Computed values

formula  case  method  ⟨Nb–I⟩ [angstrom]  closest intermolecular I···I contact [angstrom]
Nb2I10 in solid form  molecular crystal, space group P-1, 1 formula unit per primitive cell  rev-vdW-DF2  2.774  3.88